With B2GP-PLYP-D3(BJ)//ωB97X-D3(BJ), we obtain for the gas-phase ion-pair formation e⁻ + AlMe(iPr) → AlMe⁺ + iPr⁻ + e⁻ (remark: not checked against measurements) a thermodynamic threshold energy at 0 K of 9.44 eV.